DFT results

formula  space group  theory  result
Rh4ZnB3  Pmmm  DFT-r2SCAN  ρλ figure of merit along the worst transport axis 28.7 ×10⁻¹⁶ Ω m²
La3Pt3In8  C2/m  DFT-r2SCAN  ρλ figure of merit along the worst transport axis 59.5 ×10⁻¹⁶ Ω m²
Ca2Pt3ZnSi4  P-4m2  DFT-r2SCAN  ρλ figure of merit along the worst transport axis 23.0 ×10⁻¹⁶ Ω m²
Mn3SbTe3  P63/m  r2SCAN+rVV10  ρλ figure of merit along the worst transport axis 122 ×10⁻¹⁶ Ω m²
La4IrPS2  P2/m  r2SCAN+rVV10  ρλ figure of merit along the worst transport axis 33.6 ×10⁻¹⁶ Ω m²
W4Cr3  I4/mmm  DFT-r2SCAN  ρλ figure of merit along the worst transport axis 30.5 ×10⁻¹⁶ Ω m²
MoPt2Au  P4/mmm  DFT-r2SCAN  ρλ figure of merit along the worst transport axis 11.5 ×10⁻¹⁶ Ω m²
Mg8RhBi2  C2/m  DFT-r2SCAN  ρλ figure of merit along the worst transport axis 65.7 ×10⁻¹⁶ Ω m²
MgZnGa  P-6m2  DFT-r2SCAN  ρλ figure of merit along the worst transport axis 12.2 ×10⁻¹⁶ Ω m²
Nb3Mo2Pd  P4/mmm  DFT-r2SCAN  ρλ figure of merit along the worst transport axis 11.9 ×10⁻¹⁶ Ω m²
Fe3V(PO4)6  R3  r2SCAN+U  ρλ figure of merit along the worst transport axis 284 ×10⁻¹⁶ Ω m²; spin polarisation of the current -100 %
Y3Mg2Au3Sn  Amm2  DFT-r2SCAN  ρλ figure of merit along the worst transport axis 38.4 ×10⁻¹⁶ Ω m²